DFT results

Ga1 In1 O4 Zn1 in P2/m, selenium substitutional on oxygen (SeO), Ga and Zn ordered in rows, charge +1, spin 1/2, on the O site with 2 Ga and 2 Zn at a mean 2.03 Å, about Cs symmetry, nucleus: O with 1 Ga at 1.86 Å and 2 Zn at 1.97 to 1.99 Å, 2.83 Å from the atom with the most spin, mean of 2 alike by DFT-HSE06 (remark: this charge is never the stable one) → net p spin on the atom (in its PAW sphere) 0.080 electrons
Hf1 O2 in Pca2_1, carbon substitutional on oxygen (CO), charge -1, spin 1/2, on the O site with 4 Hf at a mean 2.18 Å, about C1 symmetry, nucleus: O with 3 Hf at 2.09 to 2.12 Å, 4.26 Å from the atom with the most spin by DFT-HSE06 (remark: the electron may be partly the host's own) → net p spin on the atom (in its PAW sphere) 0.013 electrons
α-quartz SiO2, rhenium substitutional on silicon (ReSi), charge -1, spin 2, about C2 symmetry, nucleus: O with 1 Si at 1.57 Å and 1 Re at 1.95 Å, 1.95 Å from the atom with the most spin, mean of 2 alike by DFT-HSE06 (remark: the ground state is unsure) → net p spin on the atom (in its PAW sphere) 0.067 electrons
sapphire (Al2O3), carbon substitutional on oxygen (CO), charge 0, spin 1, about C2 symmetry, nucleus: O with 4 Al at 1.86 to 1.95 Å, 2.91 Å from the atom with the most spin, mean of 2 alike by DFT-HSE06 → net p spin on the atom (in its PAW sphere) 0.009 electrons